Computed values

HSE06@PBE gives the (101) surface of Bi2O2Se [I4/mmm] (7.4 Å film) an ionization energy of 5.35 eV. When Bi2O2Se (I4/mmm) is measured, the ionisation energy is 5.1 eV (n-type, valence band level).